First-principles data

According to binary-encounter-Bethe (BEB) theory on Hartree-Fock orbitals with an ωB97M-V threshold, gaseous TiCl(OH) (name: chloro(hydroxo)titanium) (remark: not checked against measurements; Hartree-Fock's electronic state may differ from DFT's) has a maximum total electron ionization cross section σ_max of 8.63 Å² and an energy of the electron-impact ionisation cross-section maximum of 76 eV. According to r2SCAN, hydrogen interstitial defect in amorphous In-Ga-Zn oxide of metal composition In:Ga:Zn = 3:2:1 (174-atom sample no. 3) (remark: a learned potential made the glass; the activation energy is too high, to judge by measurements) has a long-range migration enthalpy Em from the ground-state site, q = +1 of 1.38 eV. At the PBEsol on rescaled r2SCAN geometries level, the V_Al–Cl complex in Al2Cu (space group I4/mcm) (Cl next to 4 Al and 2 Cu) (remark: not checked against measurements) shows an interstitial Cl–vacancy binding energy without zero-point correction (positive = attractive) of 1.60 eV and a trapping energy of interstitial chlorine at the vacancy (positive if trapping is favourable, including r2SCAN zero-point energy) of 1.61 eV. According to r2SCAN ΔSCF on r2SCAN+rVV10 geometries, a Si atom (in Cl5Si2; bonded to 2 Cl and Si, and to Ni of the surface) of reacted Si2Cl6 (split into Cl5Si2 (on Ni) and Cl (on Al and Ni)) on bare NiAl(110) (coverage 1.08 per nm²) (remark: its lab check passed, but had no case like this; other products may be lower) has an EB(Si 2p3/2) (EF = 0, calibrated to one experimental line) of 100.99 eV. According to r2SCAN-D4//PBE0-D3(BJ), the gas-phase reaction ZnH2 + H2O → ZnH(OH) + H2 (remark: not checked against measurements; the barrier from the reactants' complex may be much higher) has a one-step barrier height in enthalpy at 298 K with respect to the free reactants of 50.5 kJ mol⁻¹. At the PBE0-D3(BJ) level, the gas-phase reaction Si(NMe2)(OiPr)3 → Si(NMe2)(OiPr)2 + OiPr shows a r(Si-O), leaving ligand, reactant geometry of 1.635 Å, a total Mayer-Wiberg bond order to the leaving ligand of 0.76, an inverse compliance constant of the breaking bond of 466 N/m, an atoms-in-molecules (AIM) charge on the leaving ligand in the reactant of -0.83 e and a De to unrelaxed fragments of 520 kJ mol⁻¹. According to ωB97X-D3(BJ), the TS of the protolysis TaI5(g) + N2H4(g) → Ta(NH2NH)I4(g) + HI(g) (singlet path, step 2 of 2) has a H–I distance (bond formed in the reaction) of 1.72 Å and a MBO(H–I) for the bond formed during the reaction of 0.80. According to PBE0-D3(BJ)/SMD//B3LYP-D4, the aqueous cleavage of the Ge-Ge bond of GeH(GeH3)F-GeH3 (a cluster model of germanium) by HF (3 further explicit waters, etchant at 1 mol/L, an alternative to the lowest path found, direct path with no adduct) (remark: this method missed its lab check; ωB97M-V's barriers for Ge and SiGe are far above those from measured etch rates) has a Gibbs energy of activation at 25 °C taken as the largest increase from the reactants or any preceding minimum of 151.4 kJ mol⁻¹. At the r2SCAN level, an O atom (bonded to 2 Ga and 1 Zn; 3.46 Å from the defect) at an O vacancy (charge 0; the missing O was bonded to 3 Ga; nearest metals Ga at 1.4 Å, Ga at 1.6 Å, Ga at 2.3 Å, Zn at 3.2 Å and Ga at 3.3 Å) in amorphous oxide of Ga and Zn in the atomic ratio 2:1 (remark: such values missed their lab check; a learned potential made the glass) shows an electric quadrupole coupling constant C_Q of the O-17 nucleus of 4.07 MHz and an asymmetry ηQ of the quadrupole coupling tensor of 0.85. At the LC-ωPBE-D3(BJ)/SMD//B3LYP-D4 level, the aqueous reaction HF + Si(NH2)3(NHSiH3) → SiH3(NH2) + SiF(NH2)3 (undissociated molecules at 1 mol/L in pure water, no explicit solvent) (remark: checked against only a few measurements; the continuum hydrates HF too weakly) shows a free-energy change ΔG from reactants to products at 25 °C of -81.9 kJ mol⁻¹. At the ωB97M-V/SMD//B3LYP-D4 level, the aqueous cleavage of the Ge-H bond of Ge(SiH3)(OH)2-H (a cluster model of SiGe) by HF2⁻ (3 further explicit waters, etchant at 1 mol/L, associative path) (remark: this method missed its lab check) shows an electronic complexation energy (reactant complex minus separated reactants) of -47.7 kJ mol⁻¹, an electronic energy of the first transition structure (Ge–F formation accompanied by H transfer) measured from the reactants at infinite separation of -11.1 kJ mol⁻¹, an Eel(adduct intermediate) − Eel(separated reactants) of -27.5 kJ mol⁻¹, a ΔE‡_elec (separated reactants → TS2, Ge–H bond rupture with H transfer) of 47.9 kJ mol⁻¹ and a product complex (PC) electronic energy relative to infinitely separated reactants of -73.9 kJ mol⁻¹. According to r2SCAN+rVV10, a free-standing (001) film of 2 cation layers cut from polar orthorhombic (Pca21) HfO2 (polar axis c, with 1 × (OH⁻ added on the positive face and H⁺ added on the negative face) per 26 Å² cell) (remark: not checked against measurements) has a relaxation of the metal-layer spacing d_1,2 compared with the bulk crystal (first layer on the positive side of the polarization) of -6.2 %. At the a mean-field microkinetic model on r2SCAN+rVV10//rev-vdW-DF2 (worse than guessing on published processes) level, Rh thermal ALD on Rh(111) (precursor: Rh(C5H5)(C2H4)2, reactant: H2) (doses: 10 Pa for 2 s then 100 Pa for 10 s, with 5 s purges) (remark: this model missed its lab check; the model has no sink for the precursor's carbon, so any that stays limits growth; the slab's lower magnetic state isn't used; self-limited growth) shows a net number of Rh atoms deposited per unit area per cycle at 300 °C of 2.0 atoms/nm² and a net number of Rh atoms deposited per unit area per cycle at 400 °C of 2.1 atoms/nm². At the r2SCAN+rVV10 on rescaled rev-vdW-DF2 geometries level, Mo in place of one Si atom in the top plane of the Si-terminated C49-TiSi2(021) surface (axes a < c < b) (remark: the same calculation in rev-vdW-DF2 missed its lab check on pure metals; the real surface would probably be partly covered by its own adatoms; metastable, as the impurity lies lower away from the site) shows a substitutional formation energy E_form (Mo supplied by solid molybdenum, Si removed to solid silicon) of 2.04 eV and an energy of segregation from the corresponding site 5.4 Å deep to this site (negative if favorable) of 0.55 eV. According to r2SCAN-D4/SMD//B3LYP-D4, the aqueous reaction of water with the SiCN model cluster Si(NH2)3-CH2SiH3 that breaks the Si–C bond (3 further explicit waters, in pure water, associative path) (remark: this method missed its lab check) has a relative Gibbs energy of the pre-reactive complex (25 °C, separated reactants as zero) of 0.6 kJ mol⁻¹, a ΔG of TS1 for Si-O bond formation at 25 °C with respect to the separate reactants of 62.5 kJ mol⁻¹, a ΔG of the first intermediate (adduct) vs. separated reactants at 25 °C of -14.1 kJ mol⁻¹, a Gibbs free energy of TS2 (Si–O bond formation and 2 H transfers) relative to the separated reactants at 25 °C of 69.2 kJ mol⁻¹, a G(INT2, adduct) − G(separated reactants) at 25 °C of 1.5 kJ mol⁻¹ and a Gibbs energy of the third transition state relative to the separated reactants (Si-C breaks and H transfer, 25 °C) of 90.6 kJ/mol. At the transition-state theory on rev-vdW-DF2//r2SCAN+rVV10 level, the reaction O-[C4H12NSi]* + Mo(NtBu)2(NMe2)2 → O-Mo(NtBu)2(NMe2)* + [C4H12NSi]NMe2 (Mo(NtBu)2(NMe2)2 = bis(tert-butylimido)bis(dimethylamido)molybdenum) at a full inhibitor layer of bis(dimethylamino)dimethylsilane (bound by SiMe2(NMe2)2 + H* → SiC4H12N* + C2H7N; 2.1 per nm²), less one molecule per cell, on amorphous SiO2 surface with an OH density of 4.1 nm⁻² (1.45 nm² cell, gas at 10 Pa) (remark: not checked against measurements; one patch of a glass that a learned potential made; the reference layer relaxed to a lower form; the slab has a lower form; with estimated vibrations) shows a log10[k(250 °C)/s⁻¹] for the adsorbed precursor state reacting of -8.8. At the scalar-relativistic CCSD(T) level, the isolated neutral As–Re diatomic system (lowest electronic state found, spin-unrestricted) (remark: unlike r2SCAN's) shows an excess of α over β electrons at an interatomic distance of 1.4 Å of 2, an excess of α over β electrons at an interatomic distance of 1.5 Å of 2, an excess of α over β electrons at an interatomic distance of 1.6 Å of 2 and an excess of α over β electrons at an interatomic distance of 1.8 Å of 2. According to RPBE, Cl adatom on clean RuAl(110) (coverage 1.00 per nm²) has a shortest bond length between an Cl atom of the adsorbate and an Ru atom of the surface of 2.54 Å. At the rev-vdW-DF2//r2SCAN+rVV10 level, (cyclopentadienyl)tris(dimethylamido)hafnium adsorbed on a full inhibitor layer of thiophene (bound by thiophene → C4H4S*; 2.5 per nm²), less one molecule per cell, on clean Ru(0001) (1.57 nm² cell) (remark: not checked against measurements) shows a molecular adsorption energy (negative if bound) of -0.97 eV. According to BEEF-vdW on rescaled rev-vdW-DF2 geometries, nitrogen ingress at the (110) face of molybdenum (the most weakly bound atom of an adsorbed layer of 5.3 N atoms/nm² (3 per cell), with the others left on the surface, from its most stable site up to 2.15 Å deep to that 2.15 to 4.3 Å deep) (remark: not checked against measurements) has an overall classical barrier height (ZPE excluded) of 1.48 eV. According to PBEsol, the Σ99 (7 7 10)[1-10] symmetric tilt grain boundary in bcc W (remark: not checked against measurements) has a W_sep of 5.43 J/m2. According to r2SCAN+rVV10, a vacuum-separated ZrO2 (-101) slab containing 8 cation layers and constructed from the monoclinic structure (space group P21/c) (with 4 H2O taken up on each face per 35 Å² cell) (remark: not checked against measurements; some molecules are loosely bound and turn easily; sensitive to the arrangement of H; the k-mesh can miss a band edge) has an ionization energy averaged over both surfaces of 6.29 eV, an average electron affinity (EA) of the top and bottom surfaces of 2.07 eV and a calculated electronic band gap (counting any surface states) of 4.21 eV. At the PBEsol on r2SCAN geometries level, ruthenium diffusion by exchange with a vacancy in NiSi (space group Pnma) (on Ni's site, paired with a vacancy of Ni, axes b < a < c) (remark: the same calculation in r2SCAN missed its lab check) shows an Ea for diffusion at constant cv of 2.66 eV. At the a collision-limit estimate on PBE0-D3(BJ) level, the gas-phase reaction SiCl3(hfac) → SiCl3 + hfac (hfac: hexafluoroacetylacetonato) (remark: not checked against measurements) shows a log10 of an upper bound on the high-pressure rate constant in s⁻¹ at 200 °C of -22.0, a log10 of an upper bound on the high-pressure rate constant in s⁻¹ at 300 °C of -14.5 and a log10 of an upper bound on the high-pressure rate constant in s⁻¹ at 400 °C of -9.3.